DFT results

Cd4Se3S (Pmn21)
functional: r2SCAN+rVV10
K/G: 3.88
longitudinal wave speed c$_L$: 3.73 km s⁻¹
transverse acoustic velocity: 1.63 km s⁻¹
average acoustic velocity: 1.84 km s⁻¹
θ$_{Debye}$: 182 K
lower limit of lattice thermal conductivity: 0.43 W m-1 K-1

BaSrTa2O7 (Immm)
functional: r2SCAN
K/G: 1.73
longitudinal wave speed c$_L$: 5.64 km s⁻¹
transverse acoustic velocity: 3.22 km s⁻¹
average acoustic velocity: 3.58 km s⁻¹
θ$_{Debye}$: 438 K
lower limit of lattice thermal conductivity: 1.1 W m-1 K-1

tetragonal TiTa$_2$Mn$_3$ (P4/mmm)
functional: r2SCAN
remark: metallic, and in good metals electrons carry most of the heat
K/G: 2.25
longitudinal wave speed c$_L$: 5.52 km s⁻¹
transverse acoustic velocity: 2.92 km s⁻¹
average acoustic velocity: 3.26 km s⁻¹
θ$_{Debye}$: 405 K
lower limit of lattice thermal conductivity: 1.1 W m-1 K-1

tetragonal ZrMnPt$_6$ (P4/mmm)
functional: r2SCAN
remark: metallic, and in good metals electrons carry most of the heat
K/G: 2.47
longitudinal wave speed c$_L$: 4.51 km s⁻¹
transverse acoustic velocity: 2.31 km s⁻¹
average acoustic velocity: 2.59 km s⁻¹
θ$_{Debye}$: 309 K
lower limit of lattice thermal conductivity: 0.81 W m-1 K-1

Cu2MnSnSe2S2 (C2)
functional: r2SCAN
K/G: 2.80
longitudinal wave speed c$_L$: 4.44 km s⁻¹
transverse acoustic velocity: 2.18 km s⁻¹
average acoustic velocity: 2.45 km s⁻¹
θ$_{Debye}$: 261 K
lower limit of lattice thermal conductivity: 0.63 W m-1 K-1

Zr2NiAl3 (P63/mmc)
functional: r2SCAN
remark: metallic, and in good metals electrons carry most of the heat
K/G: 1.45
longitudinal wave speed c$_L$: 6.80 km s⁻¹
transverse acoustic velocity: 4.08 km s⁻¹
average acoustic velocity: 4.51 km s⁻¹
θ$_{Debye}$: 527 K
lower limit of lattice thermal conductivity: 1.3 W m-1 K-1

Ca3Zr2TaN6 (C2/m)
functional: r2SCAN
remark: metallic, and in good metals electrons carry most of the heat
K/G: 1.32
longitudinal wave speed c$_L$: 7.84 km s⁻¹
transverse acoustic velocity: 4.81 km s⁻¹
average acoustic velocity: 5.31 km s⁻¹
θ$_{Debye}$: 676 K
lower limit of lattice thermal conductivity: 1.8 W m-1 K-1

orthorhombic Hf$_4$CuGa$_3$ (Pmm2)
functional: r2SCAN
remark: metallic, and in good metals electrons carry most of the heat
K/G: 2.04
longitudinal wave speed c$_L$: 4.44 km s⁻¹
transverse acoustic velocity: 2.42 km s⁻¹
average acoustic velocity: 2.70 km s⁻¹
θ$_{Debye}$: 305 K
lower limit of lattice thermal conductivity: 0.75 W m-1 K-1

BaSrRhO4 (I4mm)
functional: r2SCAN
remark: metallic, and in good metals electrons carry most of the heat
K/G: 2.22
longitudinal wave speed c$_L$: 5.65 km s⁻¹
transverse acoustic velocity: 2.99 km s⁻¹
average acoustic velocity: 3.35 km s⁻¹
θ$_{Debye}$: 409 K
lower limit of lattice thermal conductivity: 1.1 W m-1 K-1

monoclinic Nd$_2$Ti$_2$O$_7$ (P2$_1$)
functional: r2SCAN
K/G: 2.04
longitudinal wave speed c$_L$: 6.62 km s⁻¹
transverse acoustic velocity: 3.61 km s⁻¹
average acoustic velocity: 4.02 km s⁻¹
θ$_{Debye}$: 517 K
lower limit of lattice thermal conductivity: 1.4 W m-1 K-1

tetragonal LaRhPdP$_2$ (P4/nmm)
functional: r2SCAN
remark: metallic, and in good metals electrons carry most of the heat
K/G: 2.36
longitudinal wave speed c$_L$: 5.36 km s⁻¹
transverse acoustic velocity: 2.79 km s⁻¹
average acoustic velocity: 3.12 km s⁻¹
θ$_{Debye}$: 358 K
lower limit of lattice thermal conductivity: 0.90 W m-1 K-1

monoclinic Mg$_3$Au$_8$ (C2/m)
functional: r2SCAN
remark: metallic, and in good metals electrons carry most of the heat
K/G: 3.57
longitudinal wave speed c$_L$: 3.43 km s⁻¹
transverse acoustic velocity: 1.55 km s⁻¹
average acoustic velocity: 1.75 km s⁻¹
θ$_{Debye}$: 201 K
lower limit of lattice thermal conductivity: 0.54 W m-1 K-1

orthorhombic Y$_2$PtZn$_3$ (Pmm2)
functional: r2SCAN
remark: metallic, and in good metals electrons carry most of the heat
K/G: 2.39
longitudinal wave speed c$_L$: 4.09 km s⁻¹
transverse acoustic velocity: 2.12 km s⁻¹
average acoustic velocity: 2.37 km s⁻¹
θ$_{Debye}$: 260 K
lower limit of lattice thermal conductivity: 0.63 W m-1 K-1

tetragonal MgZrPd$_2$Bi$_2$ (I-42d)
functional: r2SCAN
remark: metallic, and in good metals electrons carry most of the heat
K/G: 2.48
longitudinal wave speed c$_L$: 3.98 km s⁻¹
transverse acoustic velocity: 2.04 km s⁻¹
average acoustic velocity: 2.29 km s⁻¹
θ$_{Debye}$: 241 K
lower limit of lattice thermal conductivity: 0.56 W m-1 K-1

Pt6AuGa (P4/mmm)
functional: r2SCAN
remark: metallic, and in good metals electrons carry most of the heat
K/G: 5.58
longitudinal wave speed c$_L$: 3.90 km s⁻¹
transverse acoustic velocity: 1.49 km s⁻¹
average acoustic velocity: 1.68 km s⁻¹
θ$_{Debye}$: 202 K
lower limit of lattice thermal conductivity: 0.62 W m-1 K-1

orthorhombic BaZn$_2$ (Imma)
functional: r2SCAN
remark: metallic, and in good metals electrons carry most of the heat
K/G: 3.60
longitudinal wave speed c$_L$: 2.73 km s⁻¹
transverse acoustic velocity: 1.23 km s⁻¹
average acoustic velocity: 1.39 km s⁻¹
θ$_{Debye}$: 140 K
lower limit of lattice thermal conductivity: 0.33 W m-1 K-1

orthorhombic InAlSeS$_2$ (Cmc2$_1$)
functional: r2SCAN+rVV10
K/G: 1.82
longitudinal wave speed c$_L$: 4.02 km s⁻¹
transverse acoustic velocity: 2.26 km s⁻¹
average acoustic velocity: 2.52 km s⁻¹
θ$_{Debye}$: 262 K
lower limit of lattice thermal conductivity: 0.58 W m-1 K-1

orthorhombic ScZr$_2$Ir$_2$ (Cmcm)
functional: r2SCAN
remark: metallic, and in good metals electrons carry most of the heat
K/G: 2.41
longitudinal wave speed c$_L$: 4.69 km s⁻¹
transverse acoustic velocity: 2.42 km s⁻¹
average acoustic velocity: 2.71 km s⁻¹
θ$_{Debye}$: 306 K
lower limit of lattice thermal conductivity: 0.76 W m-1 K-1

rhombohedral ZrBr (R-3m)
functional: r2SCAN+rVV10
remark: metallic, and in good metals electrons carry most of the heat
K/G: 2.63
longitudinal wave speed c$_L$: 3.35 km s⁻¹
transverse acoustic velocity: 1.68 km s⁻¹
average acoustic velocity: 1.89 km s⁻¹
θ$_{Debye}$: 192 K
lower limit of lattice thermal conductivity: 0.44 W m-1 K-1

Zr4Ni2N (Fd-3m)
functional: r2SCAN
remark: metallic, and in good metals electrons carry most of the heat
K/G: 2.09
longitudinal wave speed c$_L$: 5.90 km s⁻¹
transverse acoustic velocity: 3.19 km s⁻¹
average acoustic velocity: 3.56 km s⁻¹
θ$_{Debye}$: 419 K
lower limit of lattice thermal conductivity: 1.1 W m-1 K-1

ScZr2Ag (Pmma)
functional: r2SCAN
remark: metallic, and in good metals electrons carry most of the heat
K/G: 2.77
longitudinal wave speed c$_L$: 4.55 km s⁻¹
transverse acoustic velocity: 2.24 km s⁻¹
average acoustic velocity: 2.52 km s⁻¹
θ$_{Debye}$: 268 K
lower limit of lattice thermal conductivity: 0.64 W m-1 K-1

tetragonal Cs2PdI2Br4 (I4/mmm)
functional: r2SCAN+rVV10
K/G: 2.23
longitudinal wave speed c$_L$: 2.43 km s⁻¹
transverse acoustic velocity: 1.29 km s⁻¹
average acoustic velocity: 1.44 km s⁻¹
θ$_{Debye}$: 131 K
lower limit of lattice thermal conductivity: 0.26 W m-1 K-1

tetragonal SrLa$_2$ZnO$_5$ (I4/mcm)
functional: r2SCAN
K/G: 2.27
longitudinal wave speed c$_L$: 5.30 km s⁻¹
transverse acoustic velocity: 2.79 km s⁻¹
average acoustic velocity: 3.12 km s⁻¹
θ$_{Debye}$: 379 K
lower limit of lattice thermal conductivity: 1.0 W m-1 K-1

monoclinic Sc$_2$CuGa$_2$ (C2/m)
functional: r2SCAN
remark: metallic, and in good metals electrons carry most of the heat
K/G: 1.65
longitudinal wave speed c$_L$: 5.60 km s⁻¹
transverse acoustic velocity: 3.24 km s⁻¹
average acoustic velocity: 3.60 km s⁻¹
θ$_{Debye}$: 410 K
lower limit of lattice thermal conductivity: 0.98 W m-1 K-1

trigonal YFeIrO$_6$ (P-31c)
functional: r2SCAN+U
K/G: 2.27
longitudinal wave speed c$_L$: 6.25 km s⁻¹
transverse acoustic velocity: 3.29 km s⁻¹
average acoustic velocity: 3.68 km s⁻¹
θ$_{Debye}$: 485 K
lower limit of lattice thermal conductivity: 1.4 W m-1 K-1

C18H48Ge4Si (R3)
functional: r2SCAN+rVV10
K/G: 1.85
longitudinal wave speed c$_L$: 3.38 km s⁻¹
transverse acoustic velocity: 1.90 km s⁻¹
average acoustic velocity: 2.11 km s⁻¹
θ$_{Debye}$: 302 K
lower limit of lattice thermal conductivity: 0.92 W m-1 K-1

triclinic Li$_2$UMo$_2$O$_{10}$ (P-1)
functional: r2SCAN
K/G: 1.45
longitudinal wave speed c$_L$: 3.19 km s⁻¹
transverse acoustic velocity: 1.91 km s⁻¹
average acoustic velocity: 2.12 km s⁻¹
θ$_{Debye}$: 254 K
lower limit of lattice thermal conductivity: 0.64 W m-1 K-1

hexagonal YNi$_2$Al$_3$ (P6/mmm)
functional: r2SCAN
remark: metallic, and in good metals electrons carry most of the heat
K/G: 1.45
longitudinal wave speed c$_L$: 6.82 km s⁻¹
transverse acoustic velocity: 4.09 km s⁻¹
average acoustic velocity: 4.52 km s⁻¹
θ$_{Debye}$: 538 K
lower limit of lattice thermal conductivity: 1.3 W m-1 K-1

ErMn6Ge6 (P6/mmm)
functional: r2SCAN
remark: metallic, and in good metals electrons carry most of the heat
K/G: 1.38
longitudinal wave speed c$_L$: 5.67 km s⁻¹
transverse acoustic velocity: 3.44 km s⁻¹
average acoustic velocity: 3.80 km s⁻¹
θ$_{Debye}$: 465 K
lower limit of lattice thermal conductivity: 1.2 W m-1 K-1

tetragonal AlCrGeO$_6$ (P4$_2$nm)
functional: r2SCAN+U
K/G: 1.71
longitudinal wave speed c$_L$: 9.26 km s⁻¹
transverse acoustic velocity: 5.30 km s⁻¹
average acoustic velocity: 5.89 km s⁻¹
θ$_{Debye}$: 838 K
lower limit of lattice thermal conductivity: 2.5 W m-1 K-1

tetragonal Ti$_2$RuRh$_9$ (P4/mmm)
functional: r2SCAN
remark: metallic, and in good metals electrons carry most of the heat
K/G: 1.73
longitudinal wave speed c$_L$: 6.48 km s⁻¹
transverse acoustic velocity: 3.71 km s⁻¹
average acoustic velocity: 4.12 km s⁻¹
θ$_{Debye}$: 510 K
lower limit of lattice thermal conductivity: 1.3 W m-1 K-1

tetragonal Sb$_2$O(SO$_4$)$_2$ (P4$_1$2$_1$2)
functional: r2SCAN
K/G: 1.18
longitudinal wave speed c$_L$: 3.28 km s⁻¹
transverse acoustic velocity: 2.07 km s⁻¹
average acoustic velocity: 2.28 km s⁻¹
θ$_{Debye}$: 276 K
lower limit of lattice thermal conductivity: 0.68 W m-1 K-1